Q: What does r2SCAN give for Sc4NiPdCu2 (R-3m)?
A: The CIE L* is 67, the a* coordinate in CIELAB color space is 3, the yellowness (b*) is 10 and the C* value in CIELAB color space is 10.

Task: estimate the r2SCAN result for PtIn (P6_3/mmc).
Answer: width of the hyperbolic frequency range 0.00 eV and average interband contribution to Im(ε) in the 800–2500 nm range 11